First-principles data

- MgGeP2 (space group No. 122), Te replacing P, 1 out of 16: r2SCAN cell length a 5.786 Å, unit cell dimension c 10.81 Å, ⟨d⟩ from the doped site to its 4 NNs 2.732 Å, lattice volume change on a per-atom basis 2.470 %
- Hf3Zr4VN8 (space group R-3m): r2SCAN cell length a 6.392 Å, unit cell dimension c 15.75 Å
- GaAlSb2 (space group No. 21), Te replacing Sb, dopant: Te, 6.25%: r2SCAN cell length a 3.189 Å, lattice constant b 7.684 Å, unit cell dimension c 7.732 Å, ⟨d⟩ from the doped site to its 6 NNs 3.043 Å, lattice volume change on a per-atom basis 0.878 %
- Mo2GaB (space group No. 194): r2SCAN cell length a 3.141 Å, unit cell dimension c 12.70 Å, density 8.340 g/cm3, mean nearest-neighbor separation 2.298 Å, minimum nearest-neighbour distance 2.167 Å
- SrMg2SnSi (space group No. 107): r2SCAN cell length a 4.632 Å, unit cell dimension c 11.79 Å
- stannite Cu2CdSiTe4 (space group No. 121), B replacing Cu, 1 out of 8: r2SCAN cell length a 6.130 Å, ⟨d⟩ from the doped site to its 4 NNs 2.418 Å, lattice volume change on a per-atom basis 0.110 %
- alpha-PbO2-type SnO2, Mo replacing Sn, 1 out of 8: HSE06 cell length a 4.707 Å, lattice constant b 5.713 Å, unit cell dimension c 5.242 Å, ⟨d⟩ from the doped site to its 6 NNs 2.029 Å, lattice volume change on a per-atom basis -0.409 %
- K2Na2SSe (space group No. 99): HSE06 cell length a 4.665 Å, unit cell dimension c 7.590 Å
- V2P (space group No. 62), Nb replacing vanadium (13-fold site), dopant: Nb, 6.25%: r2SCAN cell length a 6.174 Å, lattice constant b 3.281 Å, unit cell dimension c 7.542 Å, ⟨d⟩ from the doped site to its 13 NNs 2.788 Å, lattice volume change on a per-atom basis 1.513 %
- HfTi5N5 (space group No. 12), Nb replacing Hf, 1 out of 4: r2SCAN cell length a 9.563 Å, lattice constant b 4.309 Å, unit cell dimension c 6.036 Å, ⟨d⟩ from the doped site to its 6 NNs 2.163 Å, lattice volume change on a per-atom basis -0.544 %
- Au5CuBi (space group No. 123), Ni replacing Cu, 1 out of 4: r2SCAN cell length a 3.961 Å, unit cell dimension c 8.706 Å, ⟨d⟩ from the doped site to its 12 NNs 2.821 Å, lattice volume change on a per-atom basis -0.270 %
- Rb2TeBr6 (space group I4/m), Se substituting for Br (1-fold site), 1 in 24: r2SCAN cell length a 7.583 Å, unit cell dimension c 11.10 Å, mean shortest interatomic distance from the doping site 2.438 Å, lattice volume change on a per-atom basis -0.696 %